Calculated properties

compound & case & method & remark & shortest bond length Ru-Al [Å] & longest bond length Ru-Al [Å] & shortest bond length Ru-Ru [Å] & longest bond length Ru-Ru [Å] & shortest bond length Ru-C (to the adsorbate) [Å] & longest bond length Ru-C (to the adsorbate) [Å] \\
\hline
bare RuAl (110) substrate & surface Ru atom (bonded to 6 Al and 4 Ru, and to 2 C of the adsorbate; 0.2 Å above the adsorbate-free surface's top heavy atom) beside intact adsorbed NiCp2, adsorbate coverage of 1.00 per nm² & r2SCAN+rVV10 & partly dissociated, with a bond stretched by over 18% & 2.55 & 2.72 & 2.91 & 3.15 & 2.26 & 2.34 \\